SnLi<sub>6</sub>Si<sub>2</sub>F<sub>18</sub> [P3] / HSE06 / ΔE<sub>mix</sub> vs. P321 Li<sub>2</sub>SnF<sub>6</sub> and P321 Li<sub>2</sub>SiF<sub>6</sub> 3.029 meV per atom
Sn<sub>2</sub>Li<sub>6</sub>SiF<sub>18</sub> [P3] / PBEsol+D3 (remark: doubtful: it includes the strain energy of another functional's geometry) / ΔE<sub>mix</sub> vs. P321 Li<sub>2</sub>SnF<sub>6</sub> and P321 Li<sub>2</sub>SiF<sub>6</sub> 5.851 meV per atom